According to WC, Ba4Pt2AuZn (P-6m2) has a theoretical VBM–CBM gap of 0.00 eV.
At the PBEsol level, LaNiPtSn2 (P4/nmm, No. 129) shows an average volume per atom of 20.8 Å³/atom.
According to PBEsol, Mn3CdO4 (R-3m, No. 166) has a density ρ of 6.330 g/cc, a mean distance to the closest neighbouring atom of 2.237 angstrom, an a-axis lattice constant of 6.378 angstrom, a lattice constant c of 7.624 angstrom and an average of the 6 shortest interatomic distances from the Mn site of 2.237 angstrom.
At the MACE-MPA-0 (machine-learned potential) level, TiZnIn (P63/mmc, No. 194) shows an isotropic shear modulus μ (Hill approximation) of 44.99 GPa, a Young's modulus (Voigt–Reuss–Hill average) of 113.4 GPa, an elastic constant C11 of 129.5 GPa, an elastic constant C12 of 59.84 GPa, an elastic constant C13 of 49.55 GPa and an elastic constant C33 of 131.8 GPa.
According to r2SCAN+SOC, GeSi8C (R3m, No. 160) has an average volume per atom of 18.4 Å³/atom.
According to PBEsol, Sr4In2Zn6Sn3Ge5 (Fmm2, No. 42) ((001)-plane biaxial strain: +1.5%) has an average DOS within approximately ±0.4 eV of the Fermi level of 0.236 states/eV per atom, a ΔE vs. the undeformed cell of 3.506 meV/atom and a ⟨σ∥⟩ (tension positive) of 1.514 GPa.
According to HLE16, Ba2ZnF6 (I4/mmm, No. 139) has a theoretical VBM–CBM gap of 7.63 eV.
According to PBEsol, Ta5Fe (Cmmm, No. 65) (↑↓↑↓ spin stacking of (001) planes) has an average DOS within approximately ±0.4 eV of the Fermi level of 0.947 states/eV per atom, a maximum site-projected spin moment of 0.000 Bohr magnetons and an E − EFM (reference started ferromagnetic) of -2.50 meV per Fe atom.
At the HSE06+D3 level, alpha-CO (P213) (-1.2% uniaxial strain along [001]) shows a median photon energy hν for optical transitions of 12.59 eV.
According to PBEsol, Ti2NbCu6Al3 (P4/mmm, No. 123) ((001)-plane biaxial strain: -0.5%) has a magnetic moment per atom of 0.09 μ_B/atom.
According to SevenNet-0 (machine-learned potential), GaIn3AlN5 (R3m, No. 160) has a formation energy from the elements of -0.27 eV/atom.
At the r2SCAN+D3(BJ) level, MgCdGe2O4 (Pmm2) shows a density ρ of 5.019 g/cc, a mean distance to the closest neighbouring atom of 1.967 angstrom, an a-axis lattice constant of 3.208 angstrom, a b-axis lattice constant of 8.012 angstrom, a lattice constant c of 4.454 angstrom and an average of the 4 shortest interatomic distances from the Ge site of 2.038 angstrom.